First-principles data

monoclinic UNaICl4 (space group #12) by r²SCAN+U -> conduction-band density-of-states effective mass 13 mₑ, effective conduction band density of states (300 K) 1.2e+21 per cm³, splitting between the lowest CB and the next like-spin CB 0.00 eV, separation between the spin-up and spin-down conduction band minima 0.99 eV, hole effective mass 45 mₑ, hole density-of-states effective mass 13 mₑ
Sc2Ni3RhSi4 (space group P-4m2) by r²SCAN -> mean atomic volume 14.0 Å³ per atom
monoclinic Co2Ca3Si4O14 (space group #15) by r²SCAN+U -> magnetization M 0.26 μB/atom
orthorhombic CuRhCoHf (space group #47) by r²SCAN -> average interband ε₂ between 800 and 2500 nm 20
Na2LiIBr6 (space group P1) by r²SCAN+rVV10 -> nearest-neighbour bond length d(Li–Br) 2.48 angstrom, nearest-neighbour bond length d(I–Br) 2.64 angstrom, nearest-neighbour bond length d(Na–Br) 2.76 angstrom
LiMnAs2O7 (space group P1) by r²SCAN+U -> largest sphere-integrated spin magnetisation 3.33 Bohr magnetons
Tl2HgMnCl6 (space group C2/m) by r²SCAN+U+rVV10 -> modulus of the Mn atomic spin moment with SO coupling 4.44 Bohr magnetons
monoclinic PtNi6Fe2 (space group #12) by r²SCAN -> intraband plasma frequency 5.29 eV, root-mean-square Fermi velocity 3.81 ×10⁵ m/s, figure of merit ρ0λ 10.3 ×10⁻¹⁶ Ω m², plasma frequency along the direction where it is lowest 5.11 eV, max. plasma freq. 5.48 eV, product of bulk resistivity and mean free path (ρ0λ) along the optimal axis 9.34 ×10⁻¹⁶ Ω m²